DFT results

At the r2SCAN meta-GGA level, an ordered alloy with Ge on 1 of 8 In sites in InP (F-43m) (neutral In7GeP8 cell of symmetry F-43m, in shear on (111) along [11-2], other stresses relaxed) shows a d(In–P) of the most stretched bond at shear strain γ = 0% of 2.573 Å, a d(In–P) of the most stretched bond at shear strain γ = 1.4% of 2.574 Å, a d(In–P) of the most stretched bond at shear strain γ = 3.5% of 2.575 Å, a d(In–P) of the most stretched bond at shear strain γ = 7% of 2.574 Å, a d(In–P) of the most stretched bond at shear strain γ = 10.5% of 2.567 Å and a d(In–P) of the most stretched bond at shear strain γ = 14% of 2.565 Å.